Calculated properties

When one impact of a neutral 25 eV H atom on restructured variant of non-crystalline Si3N4 carrying both NH and F (perpendicular incidence, path 1.77 Å from H lying 0.7 Å above the top and 1.30 Å from N lying at the top itself, slab temperature 0 K, at the time of largest force on the projectile) is calculated with PBEsol on r2SCAN geometries (remark: not checked against measurements; one trajectory, not a mean; a learned potential made the glass), the potential energy relative to the slab at rest and the projectile at infinity is 15.38 eV.